First-principles data

| Crystal | System | experiment | Functional | Calculated band gap [eV] |
|---|---|---|---|---|
| tetragonal chalcocite (copper(I) sulfide) | uniaxial strain ε = -0.5% along [110] | unstrained Cu2S (phase not stated): band gap = 1.2 eV | PBE0 | 2.42 |